Computed values

uncovered (-111) face of HfO2 in the monoclinic phase, one impact of a neutral 5 eV Cl atom, incident along the normal, on a line that passes 0.80 Å from O 1.2 Å below the top and 1.59 Å from Hf 1.2 Å below the top, slab at 0 K, depths below the host's highest atom, negative above it
functional: r²SCAN molecular dynamics
remark: one trajectory, not a mean
depth of the projectile (at 1.3 fs): -2.93 Å
depth of the projectile (at 13.1 fs): -2.30 Å
depth of the projectile (at 24.7 fs): -1.67 Å
depth of the projectile (at 36.2 fs): -1.04 Å
depth of the projectile (at 52.1 fs): -0.35 Å
depth of the projectile (at 59.9 fs): -0.18 Å